crystal; symmetry; method; magnetic moment [μB/atom]
Sc2MnFeAu8; I4/mmm; v2-sregTM; 0.61
CdMn2TiO6; R3; PBEsol+U; 0.80
TiSTe; P-6m2; v2-sregTM; 0.02
MnCuZn6; P4/mmm; PBEsol+SOC; 0.38